Q: What does rev-vdW-DF2 give for the band of the bend of CH bonded to two C and Ru (mixed with the C-C stretch of CH bonded to two C and Ru; the highest in wavenumber of 7 such; 2 modes per cell) at the reacting site after the step RuCp2 → Ru(C5H5)* + C5H5* on Ru(0001), with a quarter layer of O in hcp hollows (2×2) (cell covering 1.0 square nanometres) (remark: not checked against measurements; another conformer than in r2SCAN+rVV10; the product may have lower forms)?
A: The per-cell infrared absorption intensity for light polarized normal to the surface is 0.3 km/mol.

Task: estimate the r2SCAN+rVV10 result for the band of the Mo-C stretch of C bonded to Mo and O (one mode per cell) at the reacting site after the step Mo(CO)6 → Mo(CO)5* + CO on α-cristobalite SiO₂(101) surface with 4.9 single silanol groups per nm² (cell covering 1.6 square nanometres) (remark: not checked against measurements; the product may have lower forms).
Answer: per-cell infrared absorption intensity for light polarized normal to the surface 0.2 km/mol

Q: What does rev-vdW-DF2 give for the band of the twist of NH2 bonded to two Si (mixed with the Mo-N stretch of N bonded to Mo and Si; Si-N stretch of N bonded to Mo and Si; one mode per cell) at the reacting site after the step N-MoF5* + N2H4 → N-MoF4(NHNH2)* + HF (earlier: MoF6 binds at N-H and loses F as HF; one surface proton had also moved) on β-Si₃N₄(0001) with surface densities of 6.0 nm⁻² for NH₂ and 6.0 nm⁻² for NH (cell covering 1.5 square nanometres) (remark: not checked against measurements; the product may have lower forms)?
A: The per-cell infrared absorption intensity for light polarized normal to the surface is 13 km/mol.

Q: What does r2SCAN+rVV10 give for the band of the Si-H stretch of SiH bonded to three Si (mixed with the antisymmetric Ge-H stretch of GeH3 bonded to Si; one mode per cell) at the reacting site after the step GeH4(g) → GeH3* + H* (at an adatom and the nearest rest atom (bare Si and bare Si)) on clean Si(111)-2×2 with adatoms (1.5 nm² cell) (remark: not checked against measurements; the product may have lower forms)?
A: The per-cell infrared absorption intensity for light polarized normal to the surface is 6.0 km/mol.

Q: What does r2SCAN+rVV10 give for the band of the bend of OH bonded to Hf and In (the higher in wavenumber of 2 such; one mode per cell) at the reacting site after the step O-HfCl3* + H2O → O-HfCl2(OH)* + HCl (earlier: HfCl4 binds at O-H and loses Cl as HCl) on a-InGaZnO₄ (6.9 OH/nm²) (cell covering 1.2 square nanometres) (remark: not checked against measurements; one small patch, and a learned potential made the glass; other bonds also changed, which the equation doesn't show; the product may have lower forms)?
A: The per-cell infrared absorption intensity for light polarized normal to the surface is 17 km/mol.